a short-circuited Ru(0001)/Hf0.5Zr0.5O2(111)/Ru(0001) capacitor with a polar Pca2_1 film (6 cation planes thick, ordered alloy, hcp Ru strained to fit the film, abrupt single-domain model, polarization counted from cubic fluorite, with 1/2 H added for each outermost cation at its top interface, polarized away from the top interface, at the interface that the polarization points away from) was studied in r²SCAN+rVV10 (remark: not checked against measurements), where its distance from the film's outermost cations to the electrode's first plane equals 3.03 Å, its buckling of the electrode's first plane equals 0.15 Å, its Bader charge of the nearer half of the electrode equals 2.35 e/nm², its mean Bader charge of the film's outermost H equals -0.30 e, its mean Bader charge of the film's outermost O equals -1.24 e and its greatest height of the film's H beyond its outermost cations equals 1.62 Å. a short-circuited Mo(110)/Hf0.5Zr0.5O2(001)/Mo(110) capacitor with a polar Pca2_1 film (8 cation planes thick, ordered alloy, bcc Mo strained to fit the film, abrupt single-domain model, polarization counted from cubic fluorite, with 1/2 N added for each outermost cation at its top interface, polarized away from the top interface, at the interface that the polarization points toward) was studied in r²SCAN+rVV10 (remark: not checked against measurements), where its distance from the film's outermost cations to the electrode's first plane equals 2.57 Å, its buckling of the electrode's first plane equals 0.34 Å, its Bader charge of the nearer half of the electrode equals 0.26 e/nm², its mean Bader charge of the film's outermost O equals -1.26 e and its greatest height of the film's O beyond its outermost cations equals 1.10 Å. Within r²SCAN+rVV10, a wurtzite Al0.67Sc0.33N(0001) thin-film capacitor with its top and bottom Pt(111) electrodes shorted together (8 cation planes thick, ordered alloy with zigzag chains of the rarer cation, fcc Pt strained to fit the film, abrupt single-domain model, with Al in place of all the outermost cations at its top interface, polarized away from the top interface, at the interface that the polarization points away from) (remark: not checked against measurements) is found to have a distance from the film's outermost cations to the electrode's first plane of 2.51 Å, a buckling of the electrode's first plane of 0.36 Å, a Bader charge of the nearer half of the electrode of 0.18 e/nm², a mean Bader charge of the film's outermost N of -1.92 e and a greatest height of the film's N beyond its outermost cations of 0.44 Å.